Computed values

[rev-vdW-DF2] BeS (P-3m1, #164): elastic stiffness constant C33 = 39.27 GPa, elastic stiffness constant C44 = 6.09 GPa, ν_VRH = 0.267
[GGA-PBEsol] Co4Ni (C2/m), (001) surface, 10.5 Å film: surface energy per unit area = 3.10 J/m²